Computed values

Al3RhTi2 (space group P3m1, no. 156) was studied in r²SCAN, where its density of electronic states g(E) within roughly 0.2 eV on either side of the Fermi level equals 0.537 states/eV per atom, its directionally averaged bare plasma frequency equals 3.091 eV, its unscreened plasma energy in the basal plane equals 3.704 eV, its Drude plasma frequency for light polarized along c equals 1.108 eV, its directionally averaged resistivity–mean free path product equals 21.52 10⁻¹⁶ Ω m² and its basal-plane ρλ equals 15.15 10⁻¹⁶ Ω m². Within r2SCAN-L, Ni3Si (space group Pm-3m, no. 221) (under uniaxial strain of +2% in the [110] direction, other dimensions fixed) is found to have a density of electronic states g(E) within roughly 0.2 eV on either side of the Fermi level of 0.596 states/eV per atom, a mean Fermi speed of 1.472 10⁵ m/s, a strain energy per atom of 4.520 meV/atom and an axial stress under uniaxial loading (tensile positive) of 6.971 GPa. Within LDA, Cu2MgRh (space group I-4m2, no. 119) is found to have a density of electronic states g(E) within roughly 0.2 eV on either side of the Fermi level of 0.477 states/eV per atom and a mean Fermi speed of 4.954 10⁵ m/s. BaCuZn3 (space group I4mm, no. 107) was studied in r²SCAN, where its density of electronic states g(E) within roughly 0.2 eV on either side of the Fermi level equals 0.570 states/eV per atom, its directionally averaged bare plasma frequency equals 5.081 eV, its unscreened plasma energy in the basal plane equals 5.503 eV, its Drude plasma frequency for light polarized along c equals 4.109 eV, its basal-plane ρλ equals 10.83 10⁻¹⁶ Ω m² and its ρλ along the c-axis equals 18.73 10⁻¹⁶ Ω m². Within r2SCAN+SOC, β-MnNi is found to have a density of electronic states g(E) within roughly 0.2 eV on either side of the Fermi level of 0.480 states/eV per atom, a maximum atom-resolved spin moment of 3.833 μ_B and a max. abs. orbital moment on a single atom of 0.046 μ_B. Al4N2PAs (space group P3m1) (on the lattice of Ga4N2PAs) was studied in WC, where its density of electronic states g(E) within roughly 0.2 eV on either side of the Fermi level equals 0.064 states/eV per atom. Cd2ScZn (space group F-43m, no. 216) was studied in WC, where its density of electronic states g(E) within roughly 0.2 eV on either side of the Fermi level equals 0.377 states/eV per atom and its mean Fermi speed equals 6.782 10⁵ m/s. Within LDA, HfNbPd4 (space group Pmmm, no. 47) (fixed TaNbPd4 cell) is found to have a density of electronic states g(E) within roughly 0.2 eV on either side of the Fermi level of 0.627 states/eV per atom. Within PBEsol+SOC, CaMn2Sn2 (space group I4/mmm) (on the lattice of BaMn2Sn2) is found to have a density of electronic states g(E) within roughly 0.2 eV on either side of the Fermi level of 0.449 states/eV per atom, a maximum atom-resolved spin moment of 3.546 μ_B and a max. abs. orbital moment on a single atom of 0.030 μ_B. CuW5 (space group P4/mmm, no. 123) (fixed Nb5Cu cell) was studied in r2SCAN+SOC, where its density of electronic states g(E) within roughly 0.2 eV on either side of the Fermi level equals 0.554 states/eV per atom. In2Mg6Sr (space group P4/mmm, no. 123) was studied in PBEsol+U, where its density of electronic states g(E) within roughly 0.2 eV on either side of the Fermi level equals 0.409 states/eV per atom. Within HSE12s, BaGa2Pt (space group R-3m, no. 166) is found to have a density of electronic states g(E) within roughly 0.2 eV on either side of the Fermi level of 0.656 states/eV per atom and a mean Fermi speed of 5.173 10⁵ m/s.